First-principles data

When Ca2Mg2Au4AlGa (C222) is calculated with r2SCAN meta-GGA, the a-axis length is 5.923 angstrom, the lattice constant b is 12.05 angstrom, the unit-cell parameter c is 5.921 angstrom, the theoretical density is 7.961 g/cc, the nearest-neighbor distance averaged over all atoms is 2.756 angstrom and the shortest Al–X distance (X in the first shell) is 2.616 angstrom. We ran DFT-LDA on Sb2Ti4O11 (C2/m) and found that its calculated VBM–CBM gap is 1.8 eV. We ran DFT-LDA on Cd4SeTe3 (P-4m2) and found that its cell volume per atom is 32 Å³/atom. When FrNa2AsS4 (I-42m) (+0.75% biaxial strain in the (100) plane) is calculated with r2SCANh, the calculated lowest direct band-gap energy E_dir is 3.224 eV. We ran DFT (PBEsol) on CuSnSb (Pmn21) and found that its softest optical mode frequency at q = 0 (negative if unstable) is 52.81 cm^-1, its electron-phonon interaction constant lambda is 0.552 and its electronic MFP λe (T = 300 K) is 7.742 nm. We ran r2SCAN meta-GGA on Ba5AsP7 (Cm) (with the lattice vectors of Ca5AsP7) and found that its softest optical mode frequency at q = 0 (negative if unstable) is -27.16 cm^-1. We ran r2SCAN meta-GGA on Ti2W2Co2CuPt (Fmmm) and found that its near-Fermi-level density of states (DOS, window half-width ≈ 0.4 eV) is 0.877 states/eV per atom, its Γ-point frequency of the computational cell's topmost phonon branch is 322.6 cm^-1 and its mixing energy relative to TiWCoPt and TiWCoCu in the Pmmm structure is 13.34 meV per atom. When Hg2Zn4S3Se3 (P3m1) (+2% uniaxial strain along [0001]) is calculated with r2SCAN meta-GGA, the cell volume per atom is 23 Å³/atom. When ScTiAuGa (P4mm) is calculated with DFT (PBEsol), the ρ(300 K) is 36 μΩ·cm. When Zn6S4SeTe (P3m1) is calculated with DFT (PBEsol), the G_Hill is 30.96 GPa, the Hill-averaged Young's modulus is 80.81 GPa, the elastic stiffness constant C11 is 113.6 GPa, the elastic stiffness constant C12 is 51.42 GPa and the elastic stiffness constant C13 is 40.27 GPa. When Ag2HgGeS2Se2 (Fmm2) is calculated with WC, the ΔHf is -0.2 eV per atom. We ran r2SCAN meta-GGA on ZrTiSi2O8 (I-4m2) and found that its theoretical density is 4.315 g/cc, its nearest-neighbor distance averaged over all atoms is 1.697 angstrom, its a-axis length is 6.474 angstrom, its unit-cell parameter c is 5.936 angstrom, its mean interatomic distance between zirconium and its 8 nearest neighbouring atoms is 2.183 angstrom and its mean interatomic distance between titanium and its 8 nearest neighbouring atoms is 2.126 angstrom.